{"compound": "BiSc3S2Te4", "space_group": "R3m", "method": "r²SCAN+D3(BJ)", "formation energy [eV/atom]": -1.26}
{"compound": "ZrSi", "space_group": "Fm-3m", "method": "LDA", "formation energy [eV/atom]": -0.76, "observed": "ZrSi (orthorhombic): formation enthalpy = -35.4 kcal/mol"}
{"compound": "Lu2Rh3Ge", "space_group": "R-3m", "method": "GGA-PBEsol", "formation energy [eV/atom]": -0.92}
{"compound": "ordered Rb1.5K0.5S", "space_group": "P-4m2", "method": "GGA-PBEsol", "formation energy [eV/atom]": -1.05}